Formula  Symmetry  System  Functional  Remark  Result
Ga$_{8}$P$_{3}$As$_{5}$  Cm  V$_{\mathrm{As}}^{×}$ (site 2 of 5), 32-atom cell, from the pure elements  DFT (PBEsol)  -  formation energy 2.9 eV
GeC  P3m1  Ga substituting for Ge (site 5 of 5), 1 in 15  r2SCAN meta-GGA  -  lattice parameter a 3.231 angstrom; cell length c 13.24 angstrom; volume change per atom 0.325 %
YLu$_{5}$Ru$_{4}$Ni$_{2}$  I4/mmm  -  r2SCAN meta-GGA  -  density 11.29 g/cm^3; mean NN distance 2.845 angstrom; lattice parameter a 4.720 angstrom; cell length c 19.62 angstrom; mean nearest-neighbour (NN) distance of yttrium for a coordination number of 8 2.925 angstrom; mean nearest-neighbour (NN) distance of lutetium for a coordination number of 8 2.861 angstrom
Zr2CoGa  P21/m  (100) surface, 10.2 Å film  PET-OMat-S (machine-learned potential)  -  surface energy γ 1.2 J m-2
K$_{2}$Ag$_{2}$GeS$_{4}$(001)  Fddd  10.4 Å film  r2SCAN meta-GGA  -  surface energy γ 0.2 J m-2
In$_{6}$Se$_{3}$S$_{5}$  R3m  Pb$_{\mathrm{In}}$ (next to 4 S), 1 in 12  optPBE-vdW  doubtful: it includes the strain energy of another functional's geometry  substitution energy -0.2 eV
CsMg$_{4}$As$_{3}$  P4/mmm  Cs$_{\mathrm{i}}^{×}$, 32-atom cell  r2SCAN meta-GGA  -  displacement d$_{max}$ of the most displaced host atom 1.506 angstrom
Mg9Si5  P63/m  In substituting for Si (site 3 of 3), 1 in 10  rMS-RPBEl  -  density of states within about 0.4 eV of the Fermi energy 0.166 states/eV per atom